First-principles data

With r2SCAN ΔSCF on r2SCAN+rVV10 geometries, we obtain for a surface Ge atom (bonded to 3 Ge, and to Si of the adsorbate; 0.1 Å above the adsorbate-free surface's top heavy atom) beside the adsorbed product of the step Ge-H* + SiMe3(NMe2) → Ge-SiMe3* + HNMe2 on H-terminated Ge(100)-(2×1) (one H per dimer atom) (surface concentration Γ = 0.78 nm⁻²) (remark: its lab check passed, but had no case like this; a 3p hole stands in for the 3d one; the product may have lower forms) an EB(Ge 3d5/2) (adsorbate-free surface E_vac = 0, calibrated to one experimental line) of 33.50 eV, a Ge 3d5/2 BE shift from the substrate signal of -0.15 eV, an initial-state contribution to the Ge 3d5/2 core-level shift relative to the substrate peak of -0.23 eV and a core-hole screening contribution to the Ge 3d5/2 BE shift relative to the substrate signal of 0.08 eV.